Computed values

Compound & Case & Theory & Remark & Initial-state O 1s binding-energy shift (relative to its element's mean in the defect-free film) [eV] & Initial-state O 1s binding-energy shift (relative to the same atom without the defect) [eV] \\
\hline
amorphous In-Ga-Zn-O (In:Ga:Zn = 1:3:6) & O atom (neighbours Ga at 1.84 Å (which has 4 O), Zn at 1.93 Å (4 O), In at 2.21 Å (6 O); 3.0 Å from the defect) at an O vacancy (charge +2; the missing O was bonded to 1 Ga and 3 Zn; nearest metals Zn at 2.0 Å, Zn at 2.0 Å, Ga at 2.2 Å, Zn at 2.8 Å and Ga at 3.0 Å) & r2SCAN & not checked against measurements; a learned potential made the glass; includes a lasting rearrangement of the glass; without the cell's charged background, about 0.2 eV higher per unit of positive charge; with the core hole its sign may differ & -0.33 & -0.97 \\
Ga-Zn-O in the amorphous phase (Ga:Zn at. ratio 2:1) & O atom (bonded to 2 Ga and 1 Zn; 2.20 Å from the defect) at interstitial H (charge -1; as a hydroxyl; nearest metals Ga at 2.5 Å, Ga at 2.5 Å, Ga at 2.6 Å, Ga at 3.0 Å and Ga at 3.1 Å) & r2SCAN & not checked against measurements; a learned potential made the glass; metals trap two of the electrons; includes a lasting rearrangement of the glass; without the cell's charged background, about 0.2 eV higher per unit of positive charge; with the core hole its sign may differ & -0.07 & 0.22 \\
Ga2O3 with an amorphous structure & O atom (bonded to 3 Ga; 3.05 Å from the defect) at interstitial H (charge +1; as a hydroxyl; nearest metals Ga at 2.4 Å, Ga at 2.5 Å, Ga at 3.0 Å, Ga at 3.1 Å and Ga at 3.2 Å) & r2SCAN & not checked against measurements; a learned potential made the glass; without the cell's charged background, about 0.2 eV higher per unit of positive charge; with the core hole its sign may differ & 0.23 & 0.18 \\
amorphous In-Ga-Zn-O (In:Ga:Zn = 10:1:1) & O atom (bonded to 3 In; 2.89 Å from the defect) at interstitial H (charge +1; as a hydroxyl; nearest metals In at 2.4 Å, In at 2.6 Å, In at 2.7 Å, In at 2.8 Å and In at 3.1 Å) & r2SCAN & not checked against measurements; a learned potential made the glass; without the cell's charged background, about 0.2 eV higher per unit of positive charge; with the core hole its sign may differ & 0.34 & 0.14 \\